Simulation summary

Boltzmann equation in the hybrid HSE06 gives Zr7Sr2O16 (space group R-3) (temperature: 300) an average lattice thermal conductivity at 300 K from the Boltzmann transport equation (HSE06) of 5.75 W m⁻¹ K⁻¹, a HSE06 Boltzmann-transport lattice thermal conductivity κl along the poorest-conducting direction at 300 K of 5.43 W m⁻¹ K⁻¹, a κL,max/κL,min at 300 K (HSE06, BTE) of 1.18, a mean frequency-normalised phonon linewidth at 300 K from HSE06 Boltzmann transport of 2.42 % and a coherence fraction κC/κL at 300 K (HSE06, BTE) of 12.60 %.

HSE06 hybrid DFT gives Zn3TeO6 (zinc orthotellurate) (space group C2/c) a computed lowest direct bandgap of 3.32 eV.

r2SCAN meta-GGA gives the (211) PdTh2 surface (space group I4/mcm) an electron work function of 3.39 eV.

r2SCAN meta-GGA gives the (100) surface of ZrTa3C4 (space group I4/mmm) an electron work function of 3.32 eV.

r2SCAN meta-GGA gives the (100) Pd5Rh4 surface (space group I4/mmm) an E_surf of 2.06 J/m².

phonons alone in r2SCAN, at 300 K gives Ti3Ga3C (space group Fd-3m) an electron mean free path λ at 300 K (r2SCAN, with any SOC correction) of 2.4 nm and a resistivity due to phonon scattering at 300 K, calculated with the r2SCAN functional and any correction for spin-orbit interaction of 120.62 μΩ cm.

r2SCANh predicts that Ba2InNbO6 (barium indium niobate) (space group Fm-3m) has a high-frequency dielectric constant ε∞ of 4.33, a min. optical phonon freq. (Γ point) of 74 cm-1 and a highest phonon frequency at Γ with the non-analytical term correction of 813 cm-1.

r2SCAN meta-GGA predicts that Dy9B5S21 (space group R3) has a shear modulus G of 33 GPa and an elastic modulus (E) of 87 GPa.